DFT results

crystal & system & method & remark & result \\
\hline
clean Si(100)-p(2×2) surface with asymmetric dimers & N atom (bonded to 2 H and N, and to Si of the surface) of intact adsorbed N2H4, adsorbate coverage of 0.85 per nm² & PBEsol ΔSCF on r²SCAN+rVV10 geometries & at best metastable, as a reacted form is lower & N 1s binding energy (referenced to the vacuum level of the adsorbate-free surface, calibrated to one measured line) 406.99 eV \\
gaseous PtOBr2⁻ & doublet, anion of: dibromooxoplatinum & ωB97X-D3(BJ) & - & zero point energy (ZPE) 0.094 eV \\